First-principles data

- TaTiV3W in R3m: HSE12s cell volume per atom 15 Å3/atom